Q: What does PBEsol on HSE06 geometries give for a Ge dangling bond (backed by three Ge) (charge -1; 0.6 Å into the Ge from the interface; nearest its centre are Ge at 0.0 Å, Ge at 2.5 Å and Ge at 2.5 Å) in a stack of GeO2/Ge(001) (remark: atoms' shifts narrowly missed their lab check; one small model of the interface)?
A: The initial-state Ge 2p BE shift due to the defect for the atom with the higher of 2 distinct values 4.3 Å from its center is -0.19 eV, the defect-induced initial-state O 1s core-level shift for one atom 4.3 Å from the defect center is -0.20 eV and the defect-induced initial-state Ge 2p core-level shift for one atom 4.4 Å from the defect center is -0.16 eV.